Computed values

Q: What does r2SCAN meta-GGA give for a Pt_{i} center in 4H-SiC (4H polytype, charge +2) (remark: such values missed their lab check; the frozen core may make Si's shifts 10 to 20% too large)?
A: The initial-state Si 2p core-level binding-energy shift relative to the perfect crystal, averaged over 2 atoms 2.2 Å from the defect center is 1.36 eV, the initial-state Si 2p core-level binding-energy shift relative to the perfect crystal (single atom 2.5 Å from the defect center, lower value of the 2 inequivalent sites at that distance) is 0.70 eV, the initial-state Si 2p core-level shift (CLS, binding-energy scale) from pristine bulk for one atom in the shell 2.5 Å from the defect center, higher in value of the shell's 2 site classes is 1.37 eV, the initial-state Si 2p core-level binding-energy shift relative to the perfect crystal, averaged over 2 atoms 2.8 Å from the defect center is 0.89 eV and the Si 2p binding energy shift relative to defect-free bulk in the initial-state approximation (single atom 3.2 Å from the defect centre) is 0.96 eV.